Computed values

* CoSi (P63/mmc), started as NiAs type: LDA V/N 11.8 Å3/atom